First-principles data

formula	symmetry	theory	density of electronic states g(E) within roughly 0.2 eV on either side of the Fermi level [states/eV per atom]
orthorhombic titanium oxide (Ti2O)	Cmcm	LDA (VWN)	0.437
AuCoP	P4/nmm	r²SCAN	0.685